First-principles data

We ran rev-vdW-DF2 on POF₃(ads) → PF₂O(ads) + F(ads) on the Rh(100) surface and found that its P-F bond length in the transition state (breaking bond) is 2.00 Å, its absolute value of the transition-state imaginary frequency, frozen slab is 210 cm-1, its net Bader charge of the adsorbate at the transition state is -0.87 e and its ΔZPE‡ (forward) is -0.03 eV.